substitutional Ti on an Ga site near the amorphous Al2O3/amorphous InGaZnO4 interface, 5-coordinated site (all O) in amorphous InGaZnO4, 0.5 Å away from interface 2 / HISS (remark: one site in one model; one charge is only metastable; the glass itself may hold the carrier) / (+1/0) charge transition level above the a-InGaZnO4 VBM: 3.66 eV
C on O's site near the interface of amorphous SiO2 on amorphous InGaZnO4, 1.2 Å into the amorphous SiO2 from interface 1 / TASK (remark: one site in one model; a metastable level in HSE06; a nearby site is lower; a lower state of another sort isn't counted; includes a wider rearrangement of the stack; the same calculation in HSE06 missed its lab check) / (+3/+2) charge transition level above the a-InGaZnO4 VBM: 0.11 eV